[hybrid DFT (HSE06)] V_O + 2 F near the a-HfO₂/a-In₂O₃ interface, 1.3 Å deep in a-In₂O₃, measured from interface 1 (remark: one site in one model; shallow levels aren't counted): stable charge state across the a-In₂O₃ band gap = 0.00 e